180° domain wall on (110) in ferroelectric orthorhombic Pca2_1 HfO₂ with Si substituted for Hf at the wall, with the tetragonal pattern reversed and the polar layers in register, charge 0, defect at (0, 0, 0) of the non-polar parent's cell, one defect per 73 Å² of wall, wall moving with oxygen crossing the cation plane by PBEsol on r2SCAN+rVV10 geometries (remark: not checked against measurements; depends on the cell's width) → largest overall uphill energy for the domain wall to get past the defect, easier of the two directions 0.753 eV, largest overall uphill energy for the domain wall to get past the defect, harder of the two directions 0.925 eV, clean-wall barrier for an equal wall area 0.276 eV
Y in place of Hf paired with a vacancy of O at the 180° domain wall on (010) in polar orthorhombic (Pca21) HfO2, with the tetragonal pattern kept and the polar layers in register, charge +1, defect at (0, 0, 0) and (0.25, -0.25, 0.25) of the non-polar parent's cell, 3-fold O site, one defect per 53 Å² of wall, wall moving with oxygen staying in its cation tetrahedron by r2SCAN on r2SCAN+rVV10 geometries (remark: not checked against measurements; the wall slides freely from some places; uncorrected for its images' field, which can attract the wall) → largest overall uphill energy for the domain wall to get past the defect, easier of the two directions 0.712 eV, largest overall uphill energy for the domain wall to get past the defect, harder of the two directions 0.821 eV